According to r²SCAN, an In atom (with a share of the trapped electrons; neighbours O at 2.08, 2.16, 2.38 and 2.40 Å; nearest metal Ga at 2.76 Å; 1.81 Å from the defect) at an O vacancy (charge 0; the missing O was bonded to 2 In and 2 Ga; nearest metals Ga at 1.7 Å, In at 1.8 Å, In at 2.4 Å, Ga at 2.5 Å and In at 3.3 Å) in amorphous InGaZnO4 of low density (5.53 g/cm³) (remark: such values missed their lab check, which had only other elements; a learned potential made the glass) has an indium-115 quadrupolar coupling C_Q of -325 MHz and a quadrupole asymmetry parameter η of 0.45.

At the LAK on r2SCAN geometries level, an In atom (bonded to 5 O and 1 H; to 6 O without the defect; 2.07 Å from the defect) at an O vacancy holding one H (charge -1; as H on metal; the missing O was bonded to 3 In and 1 Zn; nearest metals Zn at 1.6 Å, In at 2.1 Å, In at 2.2 Å, In at 3.6 Å and In at 3.7 Å) in amorphous In-Ga-Zn oxide (In:Ga:Zn = 4:1:1) (remark: such values missed their lab check, which had only other elements; a learned potential made the glass; it may ionize in a larger cell; metals trap two of the electrons, and in HSE06 such forms are almost never as stable as charge +1; includes a lasting rearrangement of the glass) shows an indium-115 quadrupolar coupling C_Q of -134 MHz.

At the r²SCAN level, an In atom (bonded to 6 O; 2.68 Å from the defect) at interstitial H (charge +1; as a hydroxyl; nearest metals Ga at 2.4 Å, In at 2.6 Å, In at 2.7 Å, In at 2.9 Å and In at 3.0 Å) in In-Ga-Zn oxide (amorphous, 1:2:1 metal atomic ratio) (remark: such values missed their lab check, which had only other elements; a learned potential made the glass) shows an indium-115 quadrupolar coupling C_Q of -132 MHz and a quadrupole asymmetry parameter η of 0.86.

At the LAK on r2SCAN geometries level, an In atom (bonded to 6 O; 3.77 Å from the defect) at an O vacancy holding one H (charge +1; as H on metal; the missing O was bonded to 2 In, 1 Ga and 1 Zn; nearest metals Zn at 1.9 Å, In at 2.2 Å, Ga at 2.4 Å, In at 2.6 Å and Zn at 3.1 Å) in In-Ga-Zn oxide (amorphous, 2:1:2 metal atomic ratio) (remark: such values missed their lab check, which had only other elements; a learned potential made the glass; the sign means little, as η is near 1) shows an indium-115 quadrupolar coupling C_Q of -292 MHz.

According to HSE06 on r2SCAN geometries, an In atom (bonded to 5 O at 2.08 to 2.24 Å) in In-Ga-Zn oxide (amorphous, 4:2:3 metal atomic ratio) (non-defective cell, melt-quench realization 3) (remark: such values missed their lab check, which had only other elements; a learned potential made the glass) has an indium-115 quadrupolar coupling C_Q of 343 MHz.

According to LAK on r2SCAN geometries, an In atom (bonded to 6 O; to 5 O without the defect; 2.61 Å from the defect) at interstitial H (charge -1; as a hydroxyl; nearest metals In at 2.6 Å, In at 2.7 Å, In at 3.0 Å, In at 3.1 Å and In at 3.2 Å) in In₂O₃ with an amorphous structure (remark: such values missed their lab check, which had only other elements; a learned potential made the glass; it may ionize in a larger cell; metals trap two of the electrons, and in HSE06 such forms are almost never as stable as charge +1; includes a lasting rearrangement of the glass) has an indium-115 quadrupolar coupling C_Q of 123 MHz.

According to LAK on r2SCAN geometries, an In atom (bonded to 5 O; 3.05 Å from the defect) at interstitial H (charge -1; as H on metal; nearest metals Zn at 1.6 Å, In at 2.1 Å, In at 3.1 Å, In at 3.6 Å and Zn at 3.6 Å) in amorphous InZnO_x (In/Zn = 2/1) (remark: such values missed their lab check, which had only other elements; a learned potential made the glass; usually not the lowest form at this charge) has an indium-115 quadrupolar coupling C_Q of 243 MHz.

At the HSE06 on r2SCAN geometries level, an In atom (bonded to 5 O; 3.99 Å from the defect) at an O vacancy (charge 0; the missing O was bonded to 2 In, 1 Ga and 1 Zn; nearest metals In at 1.6 Å, In at 2.0 Å, Zn at 2.5 Å, Ga at 2.8 Å and Zn at 3.6 Å) in In-Ga-Zn oxide (amorphous, 5:1:3 metal atomic ratio) (remark: such values missed their lab check, which had only other elements; a learned potential made the glass) shows an indium-115 quadrupolar coupling C_Q of -151 MHz.

According to LAK on r2SCAN geometries, an In atom (bonded to 5 O at 2.07 to 2.28 Å) in In-Ga-Zn oxide (amorphous, 2:2:1 metal atomic ratio) (non-defective cell, melt-quench realization 2) (remark: such values missed their lab check, which had only other elements; a learned potential made the glass; the sign means little, as η is near 1) has an indium-115 quadrupolar coupling C_Q of -236 MHz.

At the r²SCAN level, an In atom (bonded to 6 O; 2.66 Å from the defect) at interstitial H (charge +1; as a hydroxyl; nearest metals Zn at 2.2 Å, Zn at 2.5 Å, In at 2.6 Å, In at 2.7 Å and Ga at 2.9 Å) in amorphous In-Ga-Zn oxide (In:Ga:Zn = 5:1:6) (remark: such values missed their lab check, which had only other elements; a learned potential made the glass) shows an indium-115 quadrupolar coupling C_Q of 146 MHz and a quadrupole asymmetry parameter η of 0.59.

According to r2SCAN with semicore states, an In atom (bonded to 6 O at 2.12 to 2.32 Å) in In-Ga-Zn oxide (amorphous, 10:1:1 metal atomic ratio) (non-defective cell, melt-quench realization 4) (remark: such values missed their lab check, which had only other elements; a learned potential made the glass) has an indium-115 quadrupolar coupling C_Q of -105 MHz.

At the r²SCAN level, an In atom (bonded to 6 O; to 5 O without the defect; 3.76 Å from the defect) at interstitial H (charge -1; as H on metal; nearest metals Ga at 1.5 Å, Ga at 1.9 Å, Ga at 3.1 Å, Ga at 3.6 Å and In at 3.8 Å) in amorphous In-Ga-Zn oxide (In:Ga:Zn = 2:3:1) (remark: such values missed their lab check, which had only other elements; a learned potential made the glass; usually not the lowest form at this charge; includes a lasting rearrangement of the glass) shows an indium-115 quadrupolar coupling C_Q of -272 MHz and a quadrupole asymmetry parameter η of 0.65.

According to LAK on r2SCAN geometries, an In atom (bonded to 5 O at 2.09 to 2.25 Å) in amorphous In-Ga oxide (In:Ga = 3:1) (defect-free, quenched sample 1) (remark: such values missed their lab check, which had only other elements; a learned potential made the glass) has an indium-115 quadrupolar coupling C_Q of 172 MHz.

At the r²SCAN level, an In atom (bonded to 4 O at 2.01 to 2.13 Å) in In-Ga-Zn oxide (amorphous, 2:1:1 metal atomic ratio) (non-defective cell, melt-quench realization 1) (remark: such values missed their lab check, which had only other elements; a learned potential made the glass) shows an indium-115 quadrupolar coupling C_Q of 207 MHz and a quadrupole asymmetry parameter η of 0.29.

According to r2SCAN with semicore states, an In atom (bonded to 5 O at 2.07 to 2.26 Å) in In-Ga-Zn oxide (amorphous, 3:1:2 metal atomic ratio) (non-defective cell, melt-quench realization 2) (remark: such values missed their lab check, which had only other elements; a learned potential made the glass) has an indium-115 quadrupolar coupling C_Q of 263 MHz.

According to LAK on r2SCAN geometries, an In atom (with a share of the trapped electrons; neighbours O at 2.07, 2.13, 2.17 and 2.34 Å; nearest metal Ga at 2.88 Å; 1.51 Å from the defect) at an O vacancy (charge 0; the missing O was bonded to 2 In and 1 Ga; nearest metals In at 1.5 Å, In at 1.8 Å, Ga at 1.9 Å, Ga at 3.5 Å and In at 3.6 Å) in amorphous InGaO_x (In/Ga = 2/1) (remark: such values missed their lab check, which had only other elements; a learned potential made the glass; the sign means little, as η is near 1) has an indium-115 quadrupolar coupling C_Q of -198 MHz and a quadrupole asymmetry parameter η of 0.94.

According to HSE06 on r2SCAN geometries, an In atom (bonded to 6 O; 3.77 Å from the defect) at an O vacancy (charge +2; the missing O was bonded to 4 In; nearest metals In at 2.3 Å, In at 2.5 Å, In at 2.6 Å, In at 2.7 Å and Zn at 3.2 Å) in amorphous InZnO_x (In/Zn = 5/1) (remark: such values missed their lab check, which had only other elements; a learned potential made the glass; the sign means little, as η is near 1) has an indium-115 quadrupolar coupling C_Q of 179 MHz.

At the r2SCAN with semicore states level, an In atom (bonded to 5 O at 2.02 to 2.54 Å) in In-Ga-Zn oxide (amorphous, 3:2:1 metal atomic ratio) (non-defective cell, melt-quench realization 2) (remark: such values missed their lab check, which had only other elements; a learned potential made the glass) shows an indium-115 quadrupolar coupling C_Q of 250 MHz.

According to HSE06 on r2SCAN geometries, an In atom (bonded to 6 O; 3.53 Å from the defect) at an O vacancy holding two H (charge 0; as two H on metals; the missing O was bonded to 1 In and 3 Zn; nearest metals Zn at 1.9 Å, Zn at 2.1 Å, Zn at 2.3 Å, In at 2.6 Å and Zn at 3.1 Å) in In-Ga-Zn oxide (amorphous, 1:1:4 metal atomic ratio) (remark: such values missed their lab check, which had only other elements; a learned potential made the glass) has an indium-115 quadrupolar coupling C_Q of 99 MHz.

According to r2SCAN with semicore states, an In atom (bonded to 5 O at 2.06 to 2.16 Å) in amorphous InZnO_x (In/Zn = 1/3) (non-defective cell, melt-quench realization 4) (remark: such values missed their lab check, which had only other elements; a learned potential made the glass) has an indium-115 quadrupolar coupling C_Q of 281 MHz.

At the LAK on r2SCAN geometries level, an In atom (bonded to 5 O at 2.09 to 2.18 Å) (the higher in coupling of 2 such) in In-Ga-Zn oxide (amorphous, 2:1:3 metal atomic ratio) (non-defective cell, melt-quench realization 2) (remark: such values missed their lab check, which had only other elements; a learned potential made the glass) shows an indium-115 quadrupolar coupling C_Q of 209 MHz.

According to LAK on r2SCAN geometries, an In atom (neighbours O at 2.07, 2.13, 2.17 and 2.40 Å; H at 1.82 Å; nearest metal Ga at 3.13 Å; 1.82 Å from the defect) at interstitial H (charge -1; as H on metal; nearest metals In at 1.8 Å, In at 2.2 Å, Ga at 2.6 Å, In at 2.8 Å and In at 3.4 Å) in In-Ga-Zn oxide (amorphous, 3:1:1 metal atomic ratio) (remark: such values missed their lab check, which had only other elements; a learned potential made the glass; usually not the lowest form at this charge; includes a lasting rearrangement of the glass) has an indium-115 quadrupolar coupling C_Q of 351 MHz and a quadrupole asymmetry parameter η of 0.57.

According to HSE06 on r2SCAN geometries, an In atom (bonded to 5 O; 2.86 Å from the defect) at interstitial H (charge +1; as a hydroxyl; nearest metals Ga at 2.5 Å, In at 2.6 Å, In at 2.6 Å, In at 2.9 Å and In at 2.9 Å) in amorphous In-Ga oxide (In:Ga = 1:2) (remark: such values missed their lab check, which had only other elements; a learned potential made the glass; includes a lasting rearrangement of the glass; the sign means little, as η is near 1) has an indium-115 quadrupolar coupling C_Q of -194 MHz.

According to LAK on r2SCAN geometries, an In atom (bonded to 5 O at 2.09 to 2.37 Å) in In-Ga-Zn oxide (amorphous, 1:1:2 metal atomic ratio) (non-defective cell, melt-quench realization 3) (remark: such values missed their lab check, which had only other elements; a learned potential made the glass) has an indium-115 quadrupolar coupling C_Q of -230 MHz.